When trigonal ZnMnO₂ [P3m1, No. 156] (uniaxially strained by +0.8% along [11̄00]) is calculated with GGA-PBEsol (remark: not the ground state), the calculated VBM–CBM gap is 0.00 eV.
When Mn6GaAl [Cmmm] is calculated with PET-OMat-S (machine-learned potential), the average volume per atom is 12.4 A^3/atom.
When rhombohedral GeBiGaS₄ [R3m, No. 160] is calculated with DFT-LDA, the average volume per atom is 20.1 A^3/atom.
We ran GGA-PBE on 4H-SiC [P63mc] (-2.4% biaxial strain in the (0001) plane, other dimensions held) and found that its strain energy is 23.73 meV/atom and its mean in-plane stress σ∥ (positive = tensile) is -15.79 GPa.